DFT results

With collision-limit rate theory on r2SCAN-D4//ωB97X-D3(BJ), we obtain for the gas-phase ligand exchange Al(CH3CH(CH3)O)(CH3)2 + Zn(C2H5)2 → Al(C2H5)(CH3)2 + Zn(CH3CH(CH3)O)(C2H5) (remark: not checked against measurements; no saddle was found, and the real rate may be far lower) an upper-bound log₁₀[k∞(100 °C)/(cm³ molec⁻¹ s⁻¹)] of -19.8, an upper-bound log₁₀[k∞(200 °C)/(cm³ molec⁻¹ s⁻¹)] of -17.6, an upper-bound log₁₀[k∞(300 °C)/(cm³ molec⁻¹ s⁻¹)] of -16.1 and an upper-bound log₁₀[k∞(400 °C)/(cm³ molec⁻¹ s⁻¹)] of -15.0. With collision-limit rate theory on CCSD(T)//ωB97X-D3(BJ), we obtain for gas-phase protolytic ligand exchange between AlF3 and CH3CH(CH3)OH forming Al(CH3CH(CH3)O)F2 and HF (remark: the same calculation in ωB97M-V missed its lab check on rates; no saddle was found, and the real rate may be far lower; the pair may be trapped as a complex) an upper-bound log₁₀[k∞(100 °C)/(cm³ molec⁻¹ s⁻¹)] of -16.1, an upper-bound log₁₀[k∞(200 °C)/(cm³ molec⁻¹ s⁻¹)] of -15.0, an upper-bound log₁₀[k∞(300 °C)/(cm³ molec⁻¹ s⁻¹)] of -14.2 and an upper-bound log₁₀[k∞(400 °C)/(cm³ molec⁻¹ s⁻¹)] of -13.7. Calculations on the gas-phase reaction Si(CH3)3(OCH3) + Si(O)(OSiH3)3 → Si(CH3)3(OCH2) + Si(OH)(OSiH3)3 (second reactant: a molecular model of a non-bridging oxygen, which is an Si-O radical; surface modeled: silica) with collision theory for hard spheres 5 Å across (remark: not checked against measurements; no saddle was found, and the real rate may be far lower) yield an upper-bound log₁₀[k∞(100 °C)/(cm³ molec⁻¹ s⁻¹)] of -9.6, an upper-bound log₁₀[k∞(200 °C)/(cm³ molec⁻¹ s⁻¹)] of -9.5, an upper-bound log₁₀[k∞(300 °C)/(cm³ molec⁻¹ s⁻¹)] of -9.5 and an upper-bound log₁₀[k∞(400 °C)/(cm³ molec⁻¹ s⁻¹)] of -9.4. Calculations on the ligand-exchange reaction ScCl3 + Al(N(CH3)2)3 → Sc(N(CH3)2)Cl2 + Al(N(CH3)2)2Cl in the gas phase with collision theory for hard spheres 5 Å across (remark: not checked against measurements; no saddle was found, and the real rate may be far lower; the pair may be trapped as a complex) yield an upper-bound log₁₀[k∞(100 °C)/(cm³ molec⁻¹ s⁻¹)] of -9.6, an upper-bound log₁₀[k∞(200 °C)/(cm³ molec⁻¹ s⁻¹)] of -9.6, an upper-bound log₁₀[k∞(300 °C)/(cm³ molec⁻¹ s⁻¹)] of -9.5 and an upper-bound log₁₀[k∞(400 °C)/(cm³ molec⁻¹ s⁻¹)] of -9.5. Calculations on the gas-phase insertion Pt(CH3)2(cod) + SiH2 → Pt(SiH2CH3)(CH3)(cod) (cod: 1,5-cyclooctadiene) with collision theory for hard spheres 5 Å across (remark: not checked against measurements; no saddle was found, and the real rate may be far lower; may be far slower at low pressure) yield an upper-bound log₁₀[k∞(100 °C)/(cm³ molec⁻¹ s⁻¹)] of -9.4, an upper-bound log₁₀[k∞(200 °C)/(cm³ molec⁻¹ s⁻¹)] of -9.3, an upper-bound log₁₀[k∞(300 °C)/(cm³ molec⁻¹ s⁻¹)] of -9.3 and an upper-bound log₁₀[k∞(400 °C)/(cm³ molec⁻¹ s⁻¹)] of -9.2. With collision-limit rate theory on ωB97M-V//ωB97X-D3(BJ), we obtain for gas-phase ligand exchange between Al(CH3)2Cl and Zn(C2H5)2 to form Al(C2H5)(CH3)Cl and Zn(C2H5)(CH3) (remark: not checked against measurements; no saddle was found, and the real rate may be far lower) an upper-bound log₁₀[k∞(100 °C)/(cm³ molec⁻¹ s⁻¹)] of -9.6, an upper-bound log₁₀[k∞(200 °C)/(cm³ molec⁻¹ s⁻¹)] of -9.6, an upper-bound log₁₀[k∞(300 °C)/(cm³ molec⁻¹ s⁻¹)] of -9.5 and an upper-bound log₁₀[k∞(400 °C)/(cm³ molec⁻¹ s⁻¹)] of -9.5. Calculations on the gas-phase reaction GaF3 + CH3OH → Ga(CH3O)F2 + HF with collision-limit rate theory on PW6B95-D3(BJ)//ωB97X-D3(BJ) (remark: the same calculation in ωB97M-V missed its lab check on rates; no saddle was found, and the real rate may be far lower; the pair may be trapped as a complex) yield an upper-bound log₁₀[k∞(100 °C)/(cm³ molec⁻¹ s⁻¹)] of -11.9, an upper-bound log₁₀[k∞(200 °C)/(cm³ molec⁻¹ s⁻¹)] of -11.3, an upper-bound log₁₀[k∞(300 °C)/(cm³ molec⁻¹ s⁻¹)] of -10.9 and an upper-bound log₁₀[k∞(400 °C)/(cm³ molec⁻¹ s⁻¹)] of -10.7. Calculations on the gas-phase ligand exchange GaF3 + AlH(CH3)2 → GaHF2 + Al(CH3)2F with collision theory for hard spheres 5 Å across (remark: not checked against measurements; no saddle was found, and the real rate may be far lower; the pair may be trapped as a complex) yield an upper-bound log₁₀[k∞(100 °C)/(cm³ molec⁻¹ s⁻¹)] of -9.5, an upper-bound log₁₀[k∞(200 °C)/(cm³ molec⁻¹ s⁻¹)] of -9.4, an upper-bound log₁₀[k∞(300 °C)/(cm³ molec⁻¹ s⁻¹)] of -9.4 and an upper-bound log₁₀[k∞(400 °C)/(cm³ molec⁻¹ s⁻¹)] of -9.3.